Ir(111) (clean surface), bis(ethylcyclopentadienyl)ruthenium adsorbed on a full inhibitor layer of (dimethylamino)trimethylsilane (bound by SiMe3(NMe2) → SiC5H14N* + ½ H2; 1.9 per nm²), less one molecule per cell,, lateral cell area: 1.59 nm² | r2SCAN+rVV10 | shortest distance from the molecule's H to the surface's Ir 2.55 Å | precursor Ru height above the top non-hydrogen atom of the undisturbed layer -0.4 Å | net QTAIM (Bader) charge of the adsorbed species -0.05 e